Simulation summary

TiNb5C5 [#8] by DFT (PBE) → average DOS within approximately ±0.4 eV of the Fermi level 0.296 states/eV per atom
HfTaV4 [#166], -1.5% biaxial strain in the (11-20) plane by DFT (PBE) (remark: doubtful) → average DOS within approximately ±0.4 eV of the Fermi level 1.462 states/eV per atom
Ni2Pt2GeSi3 [Pm], at 10 GPa by DFT (PBE) → average DOS within approximately ±0.4 eV of the Fermi level 0.265 states/eV per atom
VNbO4 [I-4m2], no spin by DFT (PBEsol) → average DOS within approximately ±0.4 eV of the Fermi level 0.459 states/eV per atom
VMo2N3 [#194] by AM05+SOC → average DOS within approximately ±0.4 eV of the Fermi level 0.464 states/eV per atom
SrInSn [#62] by DFT (PBEsol) → average DOS within approximately ±0.4 eV of the Fermi level 0.388 states/eV per atom
TiNbCN [#8], +1.5% biaxial strain in the (001) plane by r2SCAN meta-GGA → average DOS within approximately ±0.4 eV of the Fermi level 0.341 states/eV per atom, energy difference ΔE with respect to the unstrained lattice 7.972 meV atom⁻¹, ⟨σ∥⟩ (tension positive) 8.237 GPa
CrVS4 [#10], -4.5% biaxial strain in the (001) plane, other dimensions held by PBE+D3(BJ) → average DOS within approximately ±0.4 eV of the Fermi level 0.478 states/eV per atom, max. atomic spin moment ms 1.260 μ_B, ⟨σ∥⟩ (tension positive) -9.465 GPa
MoReS2Se2 [#6] by PBE+D3(BJ) → average DOS within approximately ±0.4 eV of the Fermi level 0.186 states/eV per atom
Ti5NbC3N3 [#156] by DFT (PBE) → average DOS within approximately ±0.4 eV of the Fermi level 0.337 states/eV per atom
RhCo [#164], +1% uniaxial strain along [11-20], other dimensions held by DFT (PBE) → average DOS within approximately ±0.4 eV of the Fermi level 1.260 states/eV per atom, max. atomic spin moment ms 1.827 μ_B, energy difference ΔE with respect to the unstrained lattice 1.454 meV atom⁻¹, uniaxial stress (tension positive) 3.737 GPa
TiSn3S4Te4 [#12], +3.6% shear strain between [100] and [010] by LAK → average DOS within approximately ±0.4 eV of the Fermi level 0.318 states/eV per atom
Nb4C3N [Pmm2] by r2SCAN meta-GGA → average DOS within approximately ±0.4 eV of the Fermi level 0.619 states/eV per atom, energy relative to the Fmm2 ordering -0.613 meV atom⁻¹
Ru2Ir2Cu3Al7 [#99] by DFT (PBE) → average DOS within approximately ±0.4 eV of the Fermi level 0.279 states/eV per atom
MnSeTe [#14] by LAK → average DOS within approximately ±0.4 eV of the Fermi level 0.471 states/eV per atom, spin polarization P close to the Fermi level 17.97 %, max. atomic spin moment ms 3.946 μ_B
GeCTe4 [#5], at 2 GPa by DFT (PBE) → average DOS within approximately ±0.4 eV of the Fermi level 0.383 states/eV per atom
ordered W0.5Mo0.5S2 [#6], +2.4% biaxial strain in the (001) plane, other dimensions held by PBE+D3(BJ) → average DOS within approximately ±0.4 eV of the Fermi level 0.325 states/eV per atom, energy difference ΔE with respect to the unstrained lattice 14.09 meV atom⁻¹, ⟨σ∥⟩ (tension positive) 5.057 GPa
CrFe2 [#69], -0.5% biaxial strain in the (001) plane by DFT (PBEsol) → average DOS within approximately ±0.4 eV of the Fermi level 0.984 states/eV per atom, max. atomic spin moment ms 1.982 μ_B, energy difference ΔE with respect to the unstrained lattice 0.801 meV atom⁻¹, ⟨σ∥⟩ (tension positive) -2.377 GPa
NbMoPt4Si6 [Pm], -0.5% uniaxial strain along [010] by DFT (PBE) → average DOS within approximately ±0.4 eV of the Fermi level 0.231 states/eV per atom, energy difference ΔE with respect to the unstrained lattice 0.233 meV atom⁻¹, uniaxial stress (tension positive) -0.972 GPa
GdRu4Ga8 [#139], +1.5% biaxial strain in the (001) plane by DFT (PBEsol) → average DOS within approximately ±0.4 eV of the Fermi level 0.764 states/eV per atom, spin polarization P close to the Fermi level -0.07 %, max. atomic spin moment ms 6.785 μ_B, energy difference ΔE with respect to the unstrained lattice 4.749 meV atom⁻¹, ⟨σ∥⟩ (tension positive) 2.952 GPa
WPbSi2O8 [#47] by revPBE (remark: doubtful) → average DOS within approximately ±0.4 eV of the Fermi level 0.328 states/eV per atom
rhombohedral bismuth [#166] by DFT (PBE) (remark: doubtful) → average DOS within approximately ±0.4 eV of the Fermi level 0.187 states/eV per atom
ordered CdTe0.5Se0.5 [#99] by rVV10 → average DOS within approximately ±0.4 eV of the Fermi level 0.204 states/eV per atom
W3Zr5Si6Ge2 [#25] by DFT-LDA → average DOS within approximately ±0.4 eV of the Fermi level 0.493 states/eV per atom
NbWS4 [P-3m1] by DFT-LDA (remark: doubtful) → average DOS within approximately ±0.4 eV of the Fermi level 0.348 states/eV per atom
GeMoO5 [#31], +3% uniaxial strain along [010] by DFT (PBE) → average DOS within approximately ±0.4 eV of the Fermi level 0.189 states/eV per atom
chromium mononitride (CrN) [#139] by DFT (PBE) (remark: doubtful) → average DOS within approximately ±0.4 eV of the Fermi level 0.551 states/eV per atom
WAl4 [Cm], -1% biaxial strain in the (010) plane by DFT (PBE) (remark: doubtful) → average DOS within approximately ±0.4 eV of the Fermi level 0.282 states/eV per atom
ordered Hf0.625Zr0.375Si [#5] by RPBE → average DOS within approximately ±0.4 eV of the Fermi level 0.319 states/eV per atom
Sn5CdO6 [#6] by DFT-LDA → average DOS within approximately ±0.4 eV of the Fermi level 0.107 states/eV per atom
Mo3ReS8 [P-6m2], +4.5% shear strain between [1-100] and [11-20] by PBE+D3(BJ) → average DOS within approximately ±0.4 eV of the Fermi level 0.259 states/eV per atom, energy difference ΔE with respect to the unstrained lattice 8.305 meV atom⁻¹, shear stress component 3.326 GPa
Sb4Ga3BN8 [#6] by DFT (PBE) → average DOS within approximately ±0.4 eV of the Fermi level 0.204 states/eV per atom